First-principles data

| Formula | Case | Method | Remark | Result |
|---|---|---|---|---|
| amorphous In-Ga-Zn oxide (In:Ga:Zn = 4:1:1) | Ga atom (bonded to 4 O; 3.74 Å from the defect) at an O vacancy (charge 0; the missing O was bonded to 4 In; nearest metals In at 1.6 Å, In at 2.0 Å, In at 2.2 Å, In at 2.6 Å and Ga at 3.7 Å) | HSE06 on r2SCAN geometries | such values missed their lab check; a learned potential made the glass; it may ionize in a larger cell | C_Q (e²qQ/h) of ⁷¹Ga 14.1 MHz |
| (11-20)-oriented 180° domain wall in AlN with the wurtzite structure | armchair polarity-inversion boundary at -1% biaxial strain across the c axis | LDA on r2SCAN+rVV10 geometries | not checked against measurements | σ$_{DW}$ 327 mJ/m²; E$_{a}$ for one-step motion of the whole domain wall, per unit area 327.6 mJ/m² |
| a-InGaZnO$_{4}$ (cooling rate 270 K/ps) | H atom (neighbours Zn at 1.71 Å (which has 3 O), Zn at 1.85 Å (4 O); nearest O at 2.50 and 2.57 Å) with the most spin in its sphere at interstitial H (charge 0; as H on metal; nearest metals Zn at 1.7 Å, Zn at 1.9 Å, In at 2.7 Å, Ga at 2.9 Å and Ga at 3.1 Å) | HSE06 on r2SCAN geometries | a learned potential made the glass; the structure isn't a minimum in HSE06; this form is never the stable one in HSE06 | s-orbital spin population in the atom's PAW sphere 0.204 electrons |
| gas-phase reaction GaFCl2 → GaFCl + Cl | - | a collision-limit estimate on PBE0-D3(BJ) | not checked against measurements | log10 of the upper limit to the high-pressure-limit rate constant (s⁻¹) at 200 °C -26.5; log10 of the upper limit to the high-pressure-limit rate constant (s⁻¹) at 300 °C -18.9; log10 of the upper limit to the high-pressure-limit rate constant (s⁻¹) at 400 °C -13.6 |